Calculated properties

| crystal | space group | case | functional | remark | result |
|---|---|---|---|---|---|
| amorphous InGaZnO4 of low density (5.53 g/cm³) | - | mean spectrum of 8 random O atoms, defect-free, quenched sample 3, 1 eV broadening, energy scale calibrated to ZnO's measured peak | LAK with a full core hole on r2SCAN geometries | such values missed their lab check; a learned potential made the glass | X-ray absorption onset E_onset at the O K edge (0.25 Mb criterion) 531.95 eV; intensity-weighted mean energy of the O K-edge absorption (528–548 eV) 538.48 eV; 1st peak energy in O K-XANES (of 2 peaks) 534.6 eV; O K-edge XAS peak position (peak 2 of 2) 538.6 eV |
| third transition state in the aqueous cleavage of the Si-N bond of Si(NH2)2F-NH2 (a cluster model of silicon nitride) by water | - | 3 further explicit waters, in pure water, associative path; at this point: Si-N breaks | B3LYP-D4/C-PCM | - | Si–N distance to the leaving group 2.543 Å; imaginary frequency magnitude 107 1/cm |
| diffusion of the Mo self-interstitial along the coincidence interface of tetragonal MoSi2(110) with bcc Ta(110) | - | matched at 3:7 surface cells, rotated by 24.7°, Ta strained by 1.4% and -3.1% | DFT-r2SCAN | this method missed its lab check; an idealized interface; metastable, as the host can rebuild around the defect; the defect's lowest form includes an antisite, and might come apart; may depend on the cell's width | migration energy barrier in the [-111] direction 1.41 eV; in-plane diffusion barrier normal to [-111] 1.41 eV; lowest-direction migration energy relative to bulk 0.03 eV; migration barrier in the easiest direction minus the bulk's, plus the segregation energy -3.66 eV |
| Mo | Im-3m | in shear on (110) along [1-10], other stresses relaxed | DFT-r2SCAN | this method missed its lab check | theoretical shear strength at the first true-stress peak 19.3 GPa; normalized ideal shear strength τ_max/G 0.119 |
| the reaction AlH(CH3)2* + TiBr4* → AlH(CH3)2Br* + TiBr3* on Al-terminated Al3Ti(110) | - | - | harmonic transition-state theory on r2SCAN+rVV10//rev-vdW-DF2 | the same calculation in rev-vdW-DF2 missed its lab check on barriers; may include the slab's own magnetism; the program warned about an electronic state | log10 of the forward rate constant in s⁻¹ at 200 °C, per site at unit coverages 9.7; log10 of the forward rate constant in s⁻¹ at 300 °C, per site at unit coverages 10.3; log10 of the forward rate constant in s⁻¹ at 400 °C, per site at unit coverages 10.7; common logarithm of the rate constant of the back reaction in s⁻¹ per site, at 300 °C and unit coverages 10.5 |
| (110)-oriented TiO2/SnO2 superlattice in the rutile structure | - | 1 and 1 cation planes in turn, stress-free, space group Pm | r2SCAN+rVV10 | not checked against measurements | mean distance between titanium and its coordinating neighbours 1.953 Å; minimum Ti bond distance d_min 1.834 Å; Ti effective coordination number 5.4; maximum displacement of titanium atoms from their ideal sites 0.21 Å; mean distance between tin and its coordinating neighbours 2.038 Å; minimum Sn bond distance d_min 2.023 Å |
| amorphous In-Ga-Zn-O (In:Ga:Zn = 1:1:2) | - | Ga atom (neighbours O at 1.81, 1.82 and 1.85 Å; nearest metal Zn at 3.08 Å; 2.2 Å from the defect) at an O vacancy (charge +1; the missing O was bonded to 2 Ga and 1 Zn; nearest metals Ga at 1.7 Å, Ga at 2.2 Å, Ga at 3.1 Å, Zn at 3.3 Å and Zn at 3.4 Å) | DFT-r2SCAN | a learned potential made the glass; this form is never the stable one in HSE06 | site-projected s spin magnetisation (PAW sphere) 0.033 electrons; p component of the local spin magnetization in the PAW sphere 0.052 electrons; atomic d spin population ρ_d within the PAW radius 0.010 electrons |
| reactant complex (RC) for the abstraction Ti(CH3)Cl3(g) + H(g) → Ti(CH3)Cl2(g) + HCl(g) | - | doublet | ωB97X-D3(BJ) | - | Ti–Cl distance (bond broken in the reaction) 2.17 Å; MBO of the Ti–Cl bond that breaks in the reaction 1.15; H–Cl separation for the bond created by the reaction 3.44 Å; Mayer bond order of the H–Cl bond formed in the reaction 0.00 |
| S-Al2CuMg | - | - | TASK | not checked against measurements | a-axis ρ₀λ figure of merit in the constant-mean-free-path approximation 11.8 ×10⁻¹⁶ Ω m²; ρ₀λ product along b (constant mean free path approximation) 16.0 ×10⁻¹⁶ Ω m²; ρ₀λ product along c (constant mean free path approximation) 10.2 ×10⁻¹⁶ Ω m²; ρλ averaged over directions at constant λ 12.2 ×10⁻¹⁶ Ω m² |
| pair of neutral Zr and Cd atoms in vacuum | - | lowest electronic state found | scalar-relativistic r2SCAN | - | energy spacing of the two most stable electronic configurations identified at an interatomic distance of 1.4 Å 0.33 eV; energy spacing of the two most stable electronic configurations identified at an interatomic distance of 1.5 Å 0.03 eV; energy spacing of the two most stable electronic configurations identified at an interatomic distance of 1.6 Å 0.25 eV; energy spacing of the two most stable electronic configurations identified at an interatomic distance of 1.8 Å 0.49 eV; energy spacing of the two most stable electronic configurations identified at an interatomic distance of 2 Å 0.52 eV; energy spacing of the two most stable electronic configurations identified at an interatomic distance of 2.2 Å 0.54 eV |
| zinc blende Ge0.5Si0.5 | - | vanadium incorporated on the silicon sublattice, ordered model, charge -1, 2 unpaired electrons | DFT-r2SCAN | - | onsite force constant Φ_ii of the vanadium atom along any direction 12.2 eV/Å² |
| gaseous Ta(OMe)4⁺ | - | singlet, cation of: tetramethoxotantalum | ωB97X-D3(BJ) | - | Hirshfeld charge of the tantalum atom 1.03 e; net charge of each methoxo ligand from Hirshfeld analysis -0.01 e |
| wurtzite gallium nitride | - | magnesium interstitial, charge +2, no free-carrier scattering, 1e20 defects/cm³, averaged over directions | PBEsol (partly with r2SCAN force constants) + T-matrix and Boltzmann transport | the same calculation in r2SCAN missed its lab check on dopants that give free carriers; the defect's scattering is probably a little low | phonon thermal conductivity at 300 K including only the defect's force-constant perturbation and not its mass 117 W/m-K |
| alpha-SnO | P4/nmm | interstitial Si, with the pure elements as reservoirs | DFT-HSE06 | an unsure finite-size correction; a lower state may be missing; not checked against measurements | defect formation enthalpy with the Fermi energy at midgap 1.56 eV; energetically most favorable charge state, Fermi level halfway between VBM and CBM 1 e; formation energy E_f of the defect with charge +1 for a Fermi level at the top of the valence band 1.39 eV; formation energy E_f of the defect with charge 0 for a Fermi level at the top of the valence band 1.71 eV |
| cubic trimolybdenum silicide | #223 | silicon-on-molybdenum-site plus molybdenum monovacancy pair | PBEsol + transition-state theory with r2SCAN vibrations | the same calculation in r2SCAN missed its lab check on diffusion in compounds | log10 of the defect diffusion coefficient in cm²/s at 300 °C -17.7 |
| gas-phase dissociative ionization e⁻ + dmap → CH2NMe2 + MeCHO⁺ + 2 e⁻ | - | parent molecule: 1-dimethylamino-2-propoxyl radical | ωB97M-V//ωB97X-D3(BJ) | not checked against measurements | thermodynamic energy threshold E_thr at 0 K 10.04 eV |
| HfZrO4 | P-1 | Y on Zr's site, an ordered alloy | DD-RSH-CAM | this method missed its lab check | (1+/1-) defect level above the top of the valence band 1.57 eV; (1+/1-) defect level below the bottom of the conduction band 4.94 eV |
| second intermediate in the aqueous cleavage of the Si-O bond of Si(OH)F2-OSiH3 (a cluster model of SiO2) by water | - | 3 further explicit waters, in pure water, associative path; at this point: adduct | B3LYP-D4/C-PCM | - | Si–O distance to the leaving group 1.659 Å |
| gaseous Os(OH)2 | - | name: dihydroxoosmium | ωB97X-D3(BJ) | a ground state's spin is unsure | energy of zero-point vibrations 0.705 eV; lowest harmonic vibrational wavenumber 75 1/cm; highest vibrational frequency in the harmonic approximation 3876 1/cm |
| CCHCHCO* fragmentation step giving CHCHC* + CO* on an Ir(211) slab | - | - | RPBE//rev-vdW-DF2 | not checked against measurements | Δ_rE for separately adsorbed species -1.23 eV |
| clean amorphous Al2O3 surface | - | surface Al atom (bonded to 3 O, and to Cl of the adsorbate; 0.1 Å below the adsorbate-free surface's top heavy atom) beside reacted HCl (split into Cl (on Al) and H (on O)), coverage 0.90 per nm² | PBEsol ΔSCF on r2SCAN+rVV10 geometries | its lab check passed, but had no case like this; one small patch, and a learned potential made the glass; other products may be lower | Al 2p3/2 chemical shift referenced to the substrate's own Al 2p3/2 line -0.03 eV |
| amorphous Ga-Zn oxide (Ga:Zn = 2:1) | - | Ga atom (neighbours O at 1.82, 1.86 and 1.87 Å; nearest metal Ga at 2.80 Å; 1.78 Å from the defect) at an O vacancy holding one H (charge 0; as H on metal; the missing O was bonded to 2 Ga and 1 Zn; nearest metals Ga at 1.6 Å, Ga at 1.8 Å, Zn at 2.1 Å, Ga at 3.2 Å and Ga at 3.3 Å) | HSE06 on r2SCAN geometries | not checked against measurements; a learned potential made the glass; this method's Ga and In couplings were 30 to 70% too small in two measured radicals; the isotropic part lacks core polarization; this form is never the stable one in HSE06 | isotropic hyperfine parameter for ⁶⁹Ga 805 MHz; ⁶⁹Ga principal HFCC (smallest in magnitude) 750 MHz; intermediate-magnitude principal value of the ⁶⁹Ga hyperfine tensor 751 MHz; ⁶⁹Ga hyperfine principal value (largest in magnitude) 913 MHz |
| the reaction CCO* → C2* + O* on Ru(10-11) | - | - | rev-vdW-DF2 | not checked against measurements | Δ_rE for separately adsorbed species -0.18 eV |
| splitting of chemisorbed CHNH2 into adsorbed CNH2 and a hydrogen adatom on Si-terminated WSi2(112) with the tetragonal structure | - | - | rev-vdW-DF2 | this method missed its lab check; the surface itself rearranges | transition-state energy relative to the adsorbed reactant 0.97 eV |